| Compound | Symmetry | System | Functional | Remark | Net spin moment of the cell [μB] | Largest spin moment on one atom [μB] |
|---|---|---|---|---|---|---|
| ordered Sc0.25In0.5Al0.25N | #10 | neutral V_{In} (site 1 of 2), 32-atom simulation cell | mBEEF | doubtful: the moment doesn't fit the electron count, so bands are partly filled on this k-mesh | 1.223 | 0.179 |
| Zn8SSe7 | P3m1 | neutral Zn vacancy (site 3 of 8), 48-atom cell | r2SCAN | doubtful: the moment doesn't fit the electron count, so bands are partly filled on this k-mesh | 0.804 | 0.099 |